Crystal	Case	Functional	Remark	Charge-state transition level (+/0) referenced to the VBM [eV]	Charge-state transition level (+/0) under the CBM [eV]
beta-Si₃N₄	B–C defect pair (B_Si–C_Si), overall spin moment 2 μB when the defect charge is +1, 1 μB when it is 0, metastable arrangement when it is 0	DFT (r2SCAN)	this method missed its lab check	0.31	4.68